{"compound": "a-SiO₂ terminated by OH at an areal density of 4.1 nm⁻²", "system": "band of the antisymmetric Si-Cl stretch of Cl bonded to Si (mixed with the skeletal bend at Si bonded to three Cl and O; the lower in wavenumber of 2 such; one mode per cell) at the reacting site after the step O-H* + SiCl4 → O-SiCl3* + HCl, cell area 1.5 nm²", "method": "r²SCAN+rVV10", "remark": "such values missed their lab check in r2SCAN+rVV10; one small patch, and a learned potential made the glass; the product may have lower forms", "ν̃_harm [cm⁻¹]": 595, "harmonic frequency with H replaced by D [cm⁻¹]": 594}
{"compound": "otherwise H-saturated Si(110) surface", "system": "band of the Si-H stretch of SiH bonded to Ge and two Si (one mode per cell) at the reacting site before the step Cl* + H* → HCl(g) (at two bonded surface atoms (Ge-Cl and Ge-H)), cell area 1.3 nm²", "method": "PBEsol", "ν̃_harm [cm⁻¹]": 2098}
{"compound": "β-Si₃N₄(0001) covered with NH₂ (6.0 nm⁻²) and NH (6.0 nm⁻²)", "system": "band of the rock of CH3 bonded to N (the 4th highest in wavenumber of 4 such; one mode per cell) at the reacting site after the step N-H* + SiMe3(NMe2) → N-SiMe2(NMe2)* + CH4, cell area 1.5 nm²", "method": "PBEsol", "remark": "such values missed their lab check in r2SCAN+rVV10; the product may have lower forms", "ν̃_harm [cm⁻¹]": 1039}
{"compound": "hydroxylated m-HfO₂(1̄11) with 2.3 terminal and 2.3 bridging OH groups per nm²", "system": "band of the antisymmetric deformation of CH3 bonded to Si (6 modes per cell) at the reacting site after the step O-H* + SiMe3Cl → O-SiMe3* + HCl, cell area 1.3 nm²", "method": "r²SCAN+rVV10", "remark": "such values missed their lab check in r2SCAN+rVV10; the product may have lower forms", "mean harmonic wavenumber weighted by IR intensity [cm⁻¹]": 1457, "harmonic frequency with H replaced by D [cm⁻¹]": 1051}